First-principles data

When the etch step PF3(g) → F (on 1 Si) + PF2 (on 1 Si) (PF3 breaking its P-F bond) on Si(100) (clean, p(2×2), buckled dimers) (simulation box with 1.18 nm² in-plane area) is calculated with RPBE//r²SCAN+rVV10 (remark: not checked against measurements), the binding energy of the reactant to the surface (negative if bound) is -0.25 eV, the reaction energy from separated reactants to product is -1.27 eV and the energy change on forming the product from the separated reactants at the most favourable site identified is -1.22 eV.